Computed values

When tetragonal TiTcSb [I4/mmm] is calculated with r²SCAN, the formation energy is -0.45 eV per atom.

We ran r2SCAN+rVV10 on BaSn2Ge4 [Cmcm] and found that its highest plasma frequency is 5.91 eV and its ratio of the highest to the middle plasma frequency is 2.4.

We ran r²SCAN on Zn2GaAsTe2 [Imm2] and found that its electronic permittivity by r2SCAN is 9.56.

We ran r²SCAN on orthorhombic La3Pt4Zn4 [Immm] and found that its computed band gap is 0.00 eV.

When K3ReH6 [Fm-3m] is calculated with r²SCAN, the largest atomic moment is 0.68 μB, the magnetisation is 0.00 T and the lead of parallel spins over the best other order is -135 meV per magnetic atom.

When orthorhombic SrGa2Si [Cmcm] is calculated with PBEsol with the coupling to phonons, the Sommerfeld coefficient γ is 3.33 mJ/(mol K²).

We ran r2SCAN+D4 on orthorhombic DySI [Pmmn] (remark: without LO-TO splitting) and found that its highest zone-center phonon frequency is 313 cm⁻¹.

We ran r²SCAN on tetragonal gallium arsenate (GaAsO4) [I-4] and found that its highest vibration at Γ, without the longitudinal shift is 921 cm⁻¹, its strongest Raman line between 120 and 400 cm⁻¹ is 399 cm⁻¹, its scattering efficiency of the strongest Raman line between 120 and 400 cm⁻¹ is 198.2 10⁻⁹ per cm and steradian, its scattering efficiency of all the Raman lines between 120 and 400 cm⁻¹, longitudinal ones aside is 241.0 10⁻⁹ per cm and steradian and its share of the strongest Raman line between 120 and 400 cm⁻¹ in the spectrum's area is 62 %.

When orthorhombic Pa3Co4Ni2Ga5 [Immm] is calculated with r²SCAN, the energy above competing phases is 142 meV/atom and the states at Fermi level is 0.73 per eV per atom.

We ran r2SCAN, at 0 K, by one route on Pb2DyTaO6 [C2/c] and found that its spontaneous polarisation is 0.0 μC/cm².

We ran r2SCAN+rVV10 on tetragonal GaSn2I5 [I4/mcm] and found that its net magnetic moment is 0.00 μB per atom.

When MgScAlO4 [R3m] is calculated with r²SCAN, the net magnetic moment is 0.00 μB per atom.

When TaFeP [Pnma] is calculated with r2SCAN, for the best-conducting or the mean polarisation, the energy of the lowest plasmon for the best-conducting or the mean polarisation is 23.77 eV.

We ran r2SCAN+rVV10 on orthorhombic Rb2Pt3Te4 [Fmmm] and found that its net magnetic moment is 0.00 μB per atom.

We ran r²SCAN on tetragonal HfAu [P4/nmm] and found that its formation energy is -0.58 eV per atom.

We ran r2SCAN+D4, averaged at 300 K on 2H-MoSeS [P63mc] and found that its mean hole mass is 0.85 mₑ.

When monoclinic YSbO3 [P21/c] is calculated with r2SCAN+rVV10, the formation energy is -2.69 eV per atom.

When tetragonal SrZnSb2 [I4/mmm] is calculated with r2SCAN+rVV10, the width of the hyperbolic range of photon energy is 1.25 eV, the chroma C* is 17, the lightness L* is 63, the redness a* is 2, the yellowness b* is -17 and the least plasma energy over polarisations is 0.66 eV.

When trigonal NaLi3N [P3m1] is calculated with r2SCAN+rVV10, the net magnetic moment is 0.00 μB per atom.

When monoclinic Sc4N2S3 [C2/m] is calculated with r2SCAN+rVV10, the hole mass in the heaviest direction is 4.50 mₑ, the holes' distance to the next band at their edge is 0.99 eV, the electrons' least distance to the next band, among the states near their edge is 0.97 eV, the holes' least distance to the next band, among the states near their edge is 0.51 eV and the limited density-of-states mass of the electrons is 1.40 mₑ.

We ran r²SCAN on hexagonal SmLuO3 [P63cm] (remark: 4f moments left out) and found that its net magnetic moment is 0.00 μB per atom.

When B2SeS [R3m] is calculated with r²SCAN, the mean electron effective mass is 0.46 electron masses.

When trigonal Li2ZnW2N4 [P3m1] (temperature: 300) is calculated with Boltzmann equation in PET-MAD, on a structure that the potential relaxed and DFT didn't, the mean lattice thermal conductivity at 300 K by the Boltzmann equation in a learned potential is 25.51 W/(m K), the lattice thermal conductivity in its best direction at 300 K by the Boltzmann equation in a learned potential is 35.85 W/(m K), the lattice thermal conductivity in its worst direction at 300 K by the Boltzmann equation in a learned potential is 4.85 W/(m K), the ratio of the best direction's lattice thermal conductivity to the worst's at 300 K by the Boltzmann equation in a learned potential is 7.39, the mean lattice thermal conductivity with one isotope of each element at 300 K by the Boltzmann equation in a learned potential is 27.19 W/(m K) and the mean width of the phonons, as a share of their frequency, at 300 K by the Boltzmann equation in a learned potential is 0.9 %.

We ran GGA-PBEsol on cubic Nb12AlSiSb2 [Fm-3] and found that its net magnetic moment is 0.00 μB per atom.